Ta3Ni (Pm-3n), neutral Ta vacancy, 32-atom cell, Ni-rich by LDA (remark: doubtful: it includes the strain energy of another functional's geometry) → formation energy 2.8 eV
MgS2 (Pa-3), (001) surface plane, 9.1 Å thick layer by r2SCAN → conduction band minimum below the vacuum level 3.0 eV
Mo3S5Te, ultrathin sheet by PBEsol (remark: doubtful) → ionization potential 5.3 eV
ordered W0.75Mo0.25STe, Se(S) (site 2 of 2) in a sheet, site fraction 1/12 by BEEF-vdW → ionization potential 5.3 eV
Ta2CN (P-6m2), (11-20) surface, 6.0 Å film by r2SCAN → surface formation energy 3.0 J m⁻²
TiCdNa2O4 (I-4) by HSE06 → calculated bandgap energy 4.3 eV
AlHf3N (Cmcm), Pb(Al), site fraction 1/6 by PBEsol → substitutional energy 0.8 eV
CsHg2TlTe4 (I222) by PBEsol+D3(BJ) (remark: doubtful: it relaxed to a cell whose proportions differ from the given one's by over 8%) → volume per atom 35 Å^3/atom